[r²SCAN] Ba2YNbO6 (Fm-3m): 11 component of the elastic stiffness tensor in Voigt notation = 294 GPa, 12 component of the elastic stiffness tensor in Voigt notation = 75.5 GPa, 44 component of the elastic stiffness tensor in Voigt notation = 71.7 GPa
[r²SCAN] Ba2ZnSn2 (C2/m, No. 12): 44 component of the elastic stiffness tensor in Voigt notation = 30.4 GPa, 55 component of the elastic stiffness tensor in Voigt notation = 18.8 GPa, 66 component of the elastic stiffness tensor in Voigt notation = 19.7 GPa, 15 component of the elastic stiffness tensor in Voigt notation = -0.8 GPa, 25 component of the elastic stiffness tensor in Voigt notation = 0.0 GPa, 35 component of the elastic stiffness tensor in Voigt notation = -3.2 GPa
[r²SCAN] ZrNbAlC (P-6m2): 11 component of the elastic stiffness tensor in Voigt notation = 299 GPa, 12 component of the elastic stiffness tensor in Voigt notation = 88.9 GPa, 13 component of the elastic stiffness tensor in Voigt notation = 98.1 GPa, 33 component of the elastic stiffness tensor in Voigt notation = 265 GPa, 44 component of the elastic stiffness tensor in Voigt notation = 119 GPa
[r²SCAN] SrBiGaO5 (C2/c) (remark: elastically unstable): 44 component of the elastic stiffness tensor in Voigt notation = 8.7 GPa, 55 component of the elastic stiffness tensor in Voigt notation = 66.9 GPa, 66 component of the elastic stiffness tensor in Voigt notation = 22.6 GPa, 15 component of the elastic stiffness tensor in Voigt notation = 45.4 GPa, 25 component of the elastic stiffness tensor in Voigt notation = 8.9 GPa, 35 component of the elastic stiffness tensor in Voigt notation = -9.4 GPa
[r²SCAN+rVV10] Ca6Se5S (C2/m, No. 12): 11 component of the elastic stiffness tensor in Voigt notation = 104 GPa, 12 component of the elastic stiffness tensor in Voigt notation = 27.3 GPa, 13 component of the elastic stiffness tensor in Voigt notation = 34.7 GPa, 22 component of the elastic stiffness tensor in Voigt notation = 104 GPa, 23 component of the elastic stiffness tensor in Voigt notation = 34.7 GPa, 33 component of the elastic stiffness tensor in Voigt notation = 96.2 GPa
[r²SCAN] AuAsO4 (C2/c): 44 component of the elastic stiffness tensor in Voigt notation = 15.9 GPa, 55 component of the elastic stiffness tensor in Voigt notation = 42.4 GPa, 66 component of the elastic stiffness tensor in Voigt notation = 22.9 GPa, 15 component of the elastic stiffness tensor in Voigt notation = -20.2 GPa, 25 component of the elastic stiffness tensor in Voigt notation = 8.1 GPa, 35 component of the elastic stiffness tensor in Voigt notation = -15.6 GPa
[r²SCAN] CaYPt2In4 (Amm2): 11 component of the elastic stiffness tensor in Voigt notation = 111 GPa, 12 component of the elastic stiffness tensor in Voigt notation = 85.7 GPa, 13 component of the elastic stiffness tensor in Voigt notation = 61.6 GPa, 22 component of the elastic stiffness tensor in Voigt notation = 141 GPa, 23 component of the elastic stiffness tensor in Voigt notation = 60.7 GPa, 33 component of the elastic stiffness tensor in Voigt notation = 133 GPa
[r²SCAN+rVV10] panichiite (ammonium chlorostannate): 11 component of the elastic stiffness tensor in Voigt notation = 23.6 GPa, 12 component of the elastic stiffness tensor in Voigt notation = 13.8 GPa, 44 component of the elastic stiffness tensor in Voigt notation = 8.6 GPa; vs expt.: C11 21.7 GPa (cubic, single crystal, 292 K), C12 9.5 GPa (cubic, single crystal, 292 K), C44 10.6 GPa (cubic, single crystal, 292 K)
[r²SCAN] BaSrGa4O8 (P-31m, No. 162): 11 component of the elastic stiffness tensor in Voigt notation = 168 GPa, 12 component of the elastic stiffness tensor in Voigt notation = 98.8 GPa, 13 component of the elastic stiffness tensor in Voigt notation = 60.5 GPa, 33 component of the elastic stiffness tensor in Voigt notation = 147 GPa, 44 component of the elastic stiffness tensor in Voigt notation = 43.3 GPa, 15 component of the elastic stiffness tensor in Voigt notation = -0.1 GPa
[r²SCAN] Mg4Rh3 (I4/mmm, No. 139): 11 component of the elastic stiffness tensor in Voigt notation = 172 GPa, 12 component of the elastic stiffness tensor in Voigt notation = 73.1 GPa, 13 component of the elastic stiffness tensor in Voigt notation = 68.9 GPa, 33 component of the elastic stiffness tensor in Voigt notation = 98.9 GPa, 44 component of the elastic stiffness tensor in Voigt notation = 67.0 GPa, 66 component of the elastic stiffness tensor in Voigt notation = 71.2 GPa
[r²SCAN+U+rVV10] MgMn5FeO12 (P1, No. 1): 11 component of the elastic stiffness tensor in Voigt notation = 330 GPa, 12 component of the elastic stiffness tensor in Voigt notation = 88.9 GPa, 13 component of the elastic stiffness tensor in Voigt notation = 27.3 GPa, 22 component of the elastic stiffness tensor in Voigt notation = 314 GPa, 23 component of the elastic stiffness tensor in Voigt notation = 25.9 GPa, 33 component of the elastic stiffness tensor in Voigt notation = 76.7 GPa
[r²SCAN] Zr2TiAg (P4/mmm, No. 123): 11 component of the elastic stiffness tensor in Voigt notation = 171 GPa, 12 component of the elastic stiffness tensor in Voigt notation = 54.0 GPa, 13 component of the elastic stiffness tensor in Voigt notation = 91.3 GPa, 33 component of the elastic stiffness tensor in Voigt notation = 148 GPa, 44 component of the elastic stiffness tensor in Voigt notation = 67.5 GPa, 66 component of the elastic stiffness tensor in Voigt notation = 34.1 GPa
[r²SCAN+rVV10] Sr2CaSe3 (Immm, No. 71): 44 component of the elastic stiffness tensor in Voigt notation = 24.4 GPa, 55 component of the elastic stiffness tensor in Voigt notation = 48.4 GPa, 66 component of the elastic stiffness tensor in Voigt notation = 24.5 GPa
[r²SCAN] Zr2ZnAs (P21/m, No. 11): 44 component of the elastic stiffness tensor in Voigt notation = 128 GPa, 55 component of the elastic stiffness tensor in Voigt notation = 71.9 GPa, 66 component of the elastic stiffness tensor in Voigt notation = 68.0 GPa, 15 component of the elastic stiffness tensor in Voigt notation = 18.6 GPa, 25 component of the elastic stiffness tensor in Voigt notation = -11.2 GPa, 35 component of the elastic stiffness tensor in Voigt notation = 3.2 GPa
[r²SCAN] AgZnIn10S16 (P-4m2, No. 115): 11 component of the elastic stiffness tensor in Voigt notation = 103 GPa, 12 component of the elastic stiffness tensor in Voigt notation = 41.3 GPa, 13 component of the elastic stiffness tensor in Voigt notation = 61.4 GPa, 33 component of the elastic stiffness tensor in Voigt notation = 85.1 GPa, 44 component of the elastic stiffness tensor in Voigt notation = 30.6 GPa, 66 component of the elastic stiffness tensor in Voigt notation = 11.3 GPa
[r²SCAN] Ca2YNbO6 (C2/m, No. 12): 11 component of the elastic stiffness tensor in Voigt notation = 275 GPa, 12 component of the elastic stiffness tensor in Voigt notation = 68.0 GPa, 13 component of the elastic stiffness tensor in Voigt notation = 113 GPa, 22 component of the elastic stiffness tensor in Voigt notation = 256 GPa, 23 component of the elastic stiffness tensor in Voigt notation = 118 GPa, 33 component of the elastic stiffness tensor in Voigt notation = 270 GPa